tetragonal Se3S5 in I4/mmm
functional: r2SCAN+rVV10
remark: doubtful: it includes the strain energy of another functional's geometry
mixing energy relative to S and Se in the Cmmm structure: 8.508 meV/atom